DFT results

Formula & Space group & Case & Functional & Mean nearest-neighbour Ca–Bi distance [angstrom] & Mean nearest-neighbour Ca–As distance [angstrom] \\
\hline
Ca$_{4}$BiAsO & I4/mmm & random mixed crystal & r2SCAN+rVV10 & 3.28 & 3.17 \\